Simulation summary

crystal & symmetry & case & method & density of states within about 0.2 eV of the Fermi energy [states/eV per atom] \\
\hline
monoclinic ordered Ta$_{0.2}$Nb$_{0.8}$Ru & No. 10 & +2.4% uniaxial strain along [001] & vdW-DF-cx & 0.679 \\
monoclinic AuSbTe & No. 12 & - & HSE06 & 0.200 \\
cubic LiPd$_2$Zn & No. 225 & - & HSEsol & 0.140 \\
AlAu5P & P4/mmm & - & GGA-PBEsol & 0.342 \\